Calculated properties

crystal; system; functional; remark; O 1s CLS relative to the substrate component [eV]
hydroxylated hexagonal La2O3(0001), with 10.0 OH per nm²; "surface O atom (bonded to 2 La, and to Ti of the adsorbate; level with the adsorbate-free surface's top heavy atom; one of 2 alike) beside the adsorbed product of the step O-H* + O-Ti(NMe2)3* → (O)2Ti(NMe2)2* + HNMe2 (earlier: Ti(NMe2)4 binds at O-H and loses NMe2 as HNMe2), coverage 0.83 per nm²"; PBEsol ΔSCF on r²SCAN+rVV10 geometries; "its lab check passed, but had no case like this; one of several forms of this termination; the surface is metastable, as it has a lower form; the substrate's O line converged slowly; the product may have lower forms; a little less sure, as it converged slowly"; 0.93